Computed values

DFT (r2SCAN) run on Na₂MgIrO₄ (P2/m), Cl atom occupying an O lattice site (6-fold site), substitution level 1/16 finished: DOS within ~0.4 eV of E_F = 0.289 states/eV per atom, spin polarization ratio near the Fermi energy = -61.11 %, total spin moment m_s of the cell = 2.996 Bohr magnetons, highest spin magnetic moment among all atomic sites = 0.503 Bohr magnetons
SevenNet-0 (machine-learned potential) run on TiTaIn2 (P4/mmm) finished: formation energy per atom = 0.04 eV per atom
DFT (LDA) run on RbHgF₂Br (P2₁/m), (010) slab, film thickness 9.7 Å (remark: doubtful: it includes the strain energy of another functional's geometry) finished: specific surface energy = 0.20 J/m^2
DFT (r2SCAN) run on CdZn7S7Se (P3m1) finished: a-axis length = 3.860 Å, cell length c = 25.52 Å